DFT results

Calculations on the reaction [C2F3O2]* + HfCl4 → Cl* + [C2F3O2]HfCl3* at a full inhibitor layer of CF3COOH (bound by CF3COOH → C2O2F3* + ½ H2; 6.3 per nm²), less one molecule per cell, on Ru (0001), bare (1.57 nm² cell) with r2SCAN+rVV10 (remark: not checked against measurements) yield a ΔE, separated reactants → adsorbed products of -1.08 eV.
With rev-vdW-DF2, we obtain for the reaction HCOOH* → CHOH* + O* on Mo(110) precovered with 5.3 Br per nm² (1.12 nm² cell) (remark: not checked against measurements; the layer rearranges into a higher form than its reference, and a lower one may exist; an adsorbed state may be short-lived) an energy change of the surface reaction, each species adsorbed on its own of -0.85 eV.
Calculations on the reaction O-Zr(C5H5)(NMe2)2* + NH3 → O-Zr(C5H5)(NH2)(NMe2)* + HNMe2 (co-reactant's ligand exchange; following O-H* + ZrCp(NMe2)3 → O-Zr(C5H5)(NMe2)2* + HNMe2; the grafted Zr is bonded to one O of the surface) on α-cristobalite SiO2(101) with 4.9 Q3 silanols (single Si-OH) per nm² (1.63 nm² cell) with ωB97M-V//r2SCAN+rVV10 (remark: not checked against measurements; other bonds change too) yield a ΔE_rxn from the separated reactants to the separated products of 0.19 eV, a reaction energy ΔE, separated reactants → adsorbed products (before desorption) of -0.50 eV and an energy required to desorb the gaseous product of 0.69 eV.